Simulation summary

4H-SiC, F–Sc defect pair (F(C)–Sc(Si)), lowest formation energy configuration for each q / DD-r2SCAN (remark: not checked against measurements) / lowest principal value of the force dipole tensor at defect charge q = 0 (positive when it dilates the crystal) 3.0 eV / middle principal value of the elastic dipole tensor Pij at q = 0 (positive = expands the crystal) 13.4 eV / highest principal component of the elastic dipole tensor, P_max (charge state 0, positive for expansion of the host) 38.6 eV